| Compound | Symmetry | Method | Result |
|---|---|---|---|
| Ni-Pt-Cu-Sn compound NiPtCuSn | Pmmm | DFT-r2SCAN | states at Fermi level with spin-orbit coupling 0.38 per eV per atom |
| V-Pt compound V2Pt | Fmmm | DFT-r2SCAN | states at Fermi level with spin-orbit coupling 1.05 per eV per atom; cohesive energy with spin-orbit coupling 5.19 eV/atom |
| sodium plutonium bromide (NaPu4Br10) | I4/m | r2SCAN+rVV10 | states at Fermi level with spin-orbit coupling 0.94 per eV per atom |
| Li2Sc2IrPdSn2 | P-4m2 | DFT-r2SCAN | states at Fermi level with spin-orbit coupling 0.41 per eV per atom |